Q: What does RPBE//rev-vdW-DF2 give for the reaction N2H4* → 2 NH2* on Mo(321) precovered with 2.4 (Cp) per nm² (1.67 nm² cell) (remark: the layer has a lower arrangement that the search missed; the clean surface's cell may differ in width)?
A: The transition-state energy relative to that on the clean surface, both referenced to the gas phase is 0.93 eV.

Task: estimate the optB88-vdW//rev-vdW-DF2 result for the reaction Ir(cod)(Cp)* → Ir(Cp)* + cod* on Ir(211) precovered with 7.7 O per nm² (1.82 nm² cell, cod: 1,5-cyclooctadiene) (remark: the same calculation in rev-vdW-DF2 missed its lab check on clean surfaces' barriers; the clean surface was searched harder than the layer; it binds differently on the clean surface; the clean surface's value is doubtful).
Answer: transition-state energy relative to that on the clean surface, both referenced to the gas phase -1.39 eV

Task: estimate the RPBE//rev-vdW-DF2 result for the reaction Si2Cl6* → 2 SiCl3* on Si-terminated tetragonal MoSi2(112) precovered with 3.2 N(CH3)2 per nm² (slab area 1.24 × 10⁻¹⁴ cm² per cell) (remark: the clean surface's value is doubtful; DFT didn't follow the whole path; further bonds break past the saddle).
Answer: transition-state energy relative to that on the clean surface, both referenced to the gas phase 2.82 eV

Task: estimate the rev-vdW-DF2 result for the reaction Ni(tmeda)Cl2* → Ni(CH3N(CH2)CH2CH2N(CH3)CH3)Cl2* + H* on Ni/Si-terminated NiSi(111) precovered with 2.6 N(CH3)2 per nm² (1.54 nm² cell, tmeda: tetramethylethylenediamine) (remark: this method missed its lab check on clean surfaces' barriers; the barrier may be too low, as DFT didn't follow the whole path; it binds differently on the clean surface).
Answer: transition-state energy relative to that on the clean surface, both referenced to the gas phase 0.92 eV

Q: What does rev-vdW-DF2 give for the reaction H2* → 2 H* on Al/Sc-terminated Al3Sc(111) precovered with 16.4 Al per nm² (slab area 1.16 × 10⁻¹⁴ cm² per cell) (remark: this method missed its lab check on clean surfaces' barriers; it binds differently on the clean surface)?
A: The transition-state energy relative to that on the clean surface, both referenced to the gas phase is 0.59 eV.

Q: What does rev-vdW-DF2 give for H loss from SiH3Cl* to give SiH2Cl* and H* on the Si-terminated (10-12) facet of TaSi2 already carrying 15.7 F adatoms per nm² (slab area 1.53 × 10⁻¹⁴ cm² per cell) (remark: this method missed its lab check on clean surfaces' barriers; the layer has a lower arrangement that the search missed; the surface itself rearranges; counts from the reactant's rearranged layer; the top may be too high, as its layer is in a higher form than the reactant's; the search may have missed a lower arrangement of the layer; may include a further rebuilding of the surface; the saddle is mainly another motion than the bond's breaking; it binds differently on the clean surface)?
A: The transition-state energy relative to that on the clean surface, both referenced to the gas phase is 1.73 eV.

Task: estimate the rev-vdW-DF2 result for the reaction SiH3CH3* → SiH2CH3* + H* on Co/Si-terminated CoSi(100) precovered with 8.5 Cl per nm² (1.17 nm² cell) (remark: this method missed its lab check on clean surfaces' barriers; the surface itself rearranges; it binds differently on the clean surface).
Answer: transition-state energy relative to that on the clean surface, both referenced to the gas phase 1.69 eV

Q: What does rev-vdW-DF2 give for the reaction Rh(hfac)(CO)2* → Rh(hfac)(CO)* + CO* on Rh(211) precovered with 10.1 H per nm² (1.78 nm² cell, hfac: hexafluoroacetylacetonate) (remark: this method missed its lab check on clean surfaces' barriers; it binds differently on the clean surface)?
A: The transition-state energy relative to that on the clean surface, both referenced to the gas phase is 0.89 eV.

Task: estimate the rev-vdW-DF2 result for the reaction Cu(hfac)(cod)* → Cu(cyclo[CCH2CH2CHCHCH2CH2CH])(hfac)* + H* on Al-terminated θ-CuAl2(001) precovered with 15.9 Al per nm² (1.83 nm² cell, cod: 1,5-cyclooctadiene, hfac: hexafluoroacetylacetonate) (remark: this method missed its lab check on clean surfaces' barriers; the surface itself rearranges; the clean surface was searched harder than the layer; it binds differently on the clean surface).
Answer: transition-state energy relative to that on the clean surface, both referenced to the gas phase 0.34 eV

Q: What does optB88-vdW//rev-vdW-DF2 give for SiH3Cl* dissociating into SiH3* and Cl* on Ru/Si-terminated RuSi (CsCl type) (110) precovered with 16.5 Ru per square nanometre (slab area 0.97 × 10⁻¹⁴ cm² per cell) (remark: the same calculation in rev-vdW-DF2 missed its lab check on clean surfaces' barriers; the surface itself rearranges; the program warned about an electronic state; only an estimate, as no saddle converged; a reactant or product has no intact minimum; it binds differently on the clean surface)?
A: The transition-state energy relative to that on the clean surface, both referenced to the gas phase is 0.40 eV.

Q: What does r²SCAN+rVV10//rev-vdW-DF2 give for the reaction TiCl4* → TiCl3* + Cl* on Al-terminated Al3Ti(110) precovered with 7.1 CH3 per nm² (1.4 nm² cell) (remark: the same calculation in rev-vdW-DF2 missed its lab check on clean surfaces' barriers; the layer has a lower arrangement that the search missed; the surface itself rearranges; the layer rearranges into a higher form than its reference, and a lower one may exist; the search may have missed a lower arrangement of the layer; the layer is metastable; getting through the layer probably has a higher barrier; only an estimate, as no saddle converged; it binds differently on the clean surface)?
A: The transition-state energy relative to that on the clean surface, both referenced to the gas phase is 1.71 eV.

Task: estimate the RPBE//rev-vdW-DF2 result for the reaction Ru(C2H5)Cp(CO)2* → Ru(C2H5)(CO)2* + (Cp)* on Ru(0001) precovered with 3.8 NH per nm² (1.59 nm² cell) (remark: DFT didn't follow the whole path; the clean surface's value is doubtful; it binds differently on the clean surface).
Answer: transition-state energy relative to that on the clean surface, both referenced to the gas phase 0.60 eV

Q: What does r²SCAN+rVV10//rev-vdW-DF2 give for the reaction Co(tmeda)Cl2* → CoCl2* + tmeda* on Si-terminated CoSi2(111) precovered with 8.1 H per nm² (1.49 nm² cell, tmeda: tetramethylethylenediamine) (remark: the same calculation in rev-vdW-DF2 missed its lab check on clean surfaces' barriers; the layer has a lower arrangement that the search missed; the clean surface was searched harder than the layer; the clean surface's value is doubtful)?
A: The transition-state energy relative to that on the clean surface, both referenced to the gas phase is 0.09 eV.

Task: estimate the optB88-vdW//rev-vdW-DF2 result for H loss from SiH4* to give SiH3* and H* on the Si-terminated (110) facet of Mo3Si already carrying 17.7 F adatoms per nm² (slab area 1.35 × 10⁻¹⁴ cm² per cell) (remark: the same calculation in rev-vdW-DF2 missed its lab check on clean surfaces' barriers; the barrier may be too high, as the path starts above the reactants' lowest state; the surface itself rearranges; the layer rearranges into a higher form than its reference, and a lower one may exist; it binds differently on the clean surface).
Answer: transition-state energy relative to that on the clean surface, both referenced to the gas phase 3.05 eV

Q: What does RPBE//rev-vdW-DF2 give for the reaction Si2Cl6* → 2 SiCl3* on Si-terminated C54-TiSi2(111) precovered with 8.8 CH3 per nm² (slab area 1.36 × 10⁻¹⁴ cm² per cell) (remark: the surface itself rearranges; the layer rearranges into a higher form than its reference, and a lower one may exist; may include a further rebuilding of the surface; only an estimate, as no saddle converged; the clean surface's value is doubtful)?
A: The transition-state energy relative to that on the clean surface, both referenced to the gas phase is 5.30 eV.

Q: What does rev-vdW-DF2 give for the reaction RhCl(CO)2* → RhCl(CO)* + CO* on Si-terminated MnP-type RhSi(011) (axes b < a < c) precovered with 7.6 Cl per nm² (slab area 1.58 × 10⁻¹⁴ cm² per cell) (remark: this method missed its lab check on clean surfaces' barriers; the layer rearranges into a higher form than its reference, and a lower one may exist)?
A: The transition-state energy relative to that on the clean surface, both referenced to the gas phase is 1.55 eV.

Q: What does r²SCAN+rVV10//rev-vdW-DF2 give for the decomposition of surface-bound SiH3N(CH3)2 to surface-bound SiH2N(CH3)2 and H on Si-terminated IrSi(011) (b < a < c) bearing an Si precoverage of 7.6 per nm² (slab area 1.57 × 10⁻¹⁴ cm² per cell) (remark: the same calculation in rev-vdW-DF2 missed its lab check on clean surfaces' barriers; the clean surface's value is doubtful)?
A: The transition-state energy relative to that on the clean surface, both referenced to the gas phase is 0.82 eV.

Q: What does RPBE//rev-vdW-DF2 give for the reaction H2* + Cl* → HCl* + H* on Si-terminated PtSi(011) (axes b < a < c) precovered with 6.3 Cl per nm² (slab area 1.58 × 10⁻¹⁴ cm² per cell)?
A: The transition-state energy relative to that on the clean surface, both referenced to the gas phase is 1.58 eV.

Q: What does rev-vdW-DF2 give for the reaction Rh(Cp)* → Rh(cyclo[CCHCHCHCH])* + H* on Al/Rh-terminated RhAl(110) precovered with 4.9 AlCl per nm² (slab area 1.01 × 10⁻¹⁴ cm² per cell) (remark: this method missed its lab check on clean surfaces' barriers)?
A: The transition-state energy relative to that on the clean surface, both referenced to the gas phase is -1.22 eV.

Q: What does rev-vdW-DF2 give for the reaction Al(N(CH3)2)3* → Al(N(CH3)2)2* + N(CH3)2* on Al/Ni-terminated NiAl(110) precovered with 3.0 (EtCp) per nm² (slab area 1.64 × 10⁻¹⁴ cm² per cell) (remark: this method missed its lab check on clean surfaces' barriers; the layer rearranges into a higher form than its reference, and a lower one may exist; it binds differently on the clean surface)?
A: The transition-state energy relative to that on the clean surface, both referenced to the gas phase is 3.08 eV.

Q: What does r²SCAN+rVV10//rev-vdW-DF2 give for the reaction Ni(cyclo[C(CHCH3)CHCHCHCH])* → Ni* + cyclo[C(CHCH3)CHCHCHCH]* on Ni-terminated δ-Ni2Si(100) (axes b < a < c) precovered with 15.3 Si per nm² (slab area 1.05 × 10⁻¹⁴ cm² per cell) (remark: the same calculation in rev-vdW-DF2 missed its lab check on clean surfaces' barriers; the saddle has no imaginary mode on a rigid slab; DFT didn't follow the whole path; the saddle is mainly another motion than the bond's breaking; it binds differently on the clean surface)?
A: The transition-state energy relative to that on the clean surface, both referenced to the gas phase is 0.64 eV.

Task: estimate the RPBE//rev-vdW-DF2 result for the reaction TiF4* + Al* → TiF3* + AlF* on Al-terminated γ-TiAl(110) precovered with 17.5 Al per nm² (1.37 nm² cell) (remark: the clean surface's value is doubtful; the barrier may be too low, as DFT didn't follow the whole path).
Answer: transition-state energy relative to that on the clean surface, both referenced to the gas phase 1.09 eV

Q: What does RPBE//rev-vdW-DF2 give for the reaction AlH3(N(CH3)3)* → AlH3* + N(CH3)3* on Al-terminated RuAl(100) precovered with 2.5 (EtCp) per nm² (slab area 1.61 × 10⁻¹⁴ cm² per cell) (remark: the barrier may be too high, as the path starts above the reactants' lowest state; the layer rearranges into a higher form than its reference, and a lower one may exist; the search may have missed a lower arrangement of the layer; only an estimate, as no saddle converged; the clean surface's cell may differ in width)?
A: The transition-state energy relative to that on the clean surface, both referenced to the gas phase is 1.35 eV.

Q: What does optB88-vdW//rev-vdW-DF2 give for SiH2I2* dissociation to SiH2I* + I* on the (111) face of Si-terminated NiSi2 carrying 5.2 CH2CHCH2 per nm² (slab area 1.15 × 10⁻¹⁴ cm² per cell) (remark: the same calculation in rev-vdW-DF2 missed its lab check on clean surfaces' barriers; the layer has a lower arrangement that the search missed; the barrier may be too high, as the path starts above the reactants' lowest state; the surface itself rearranges; the layer rearranges into a higher form than its reference, and a lower one may exist; the search may have missed a lower arrangement of the layer; only an estimate, as no saddle converged; it binds differently on the clean surface)?
A: The transition-state energy relative to that on the clean surface, both referenced to the gas phase is 1.46 eV.